Calculations on perovskite CaHfO3 ((001) film at -3% biaxial strain, space group P21/m) with r²SCAN+rVV10 (remark: not checked against measurements) yield an average Ca bond length of 2.397 Å, a minimum Ca bond distance d_min of 2.262 Å, an effective co-ordination number of calcium of 6.4, a maximum displacement of calcium atoms from their ideal sites of 0.32 Å, an average Hf bond length of 2.058 Å and a minimum Hf bond distance d_min of 2.034 Å.